Simulation summary

Within ωB97X-D3(BJ), gaseous SeI2 (name: selenium diiodide) is found to have a Se(center)–I(ligand) distance of 2.475 angstrom and an I–Se–I interatomic angle of 101 deg.